Simulation summary

Compound; Symmetry; Case; Theory; Result
ScTiO3; R-3; -; r²SCAN+U; "rigidity modulus 58 GPa; tensile modulus 158 GPa"
Ta2NbPt3; Pmma; (102) surface; DFT-r2SCAN; WF 4.71 eV